Task: estimate the DFT (PBEsol) result for TiMo4Cu [F-43m].
Answer: E_f 0.4 eV per atom

Task: estimate the HSE06 hybrid DFT result for Si2Ge3C [P3m1].
Answer: calculated energy gap 0.0 eV

Task: estimate the DFT-LDA result for Sn2Pb2SSe3 [P3m1] (pressurized to 3 GPa).
Answer: electron effective mass 0.18 m_e

Q: What does HSE06 hybrid DFT give for Sc6CuTeSe [P-62c] (remark: doubtful: it includes the strain energy of another functional's geometry)?
A: The energy difference ΔE with respect to the P-6 ordered configuration is 5.039 meV per atom.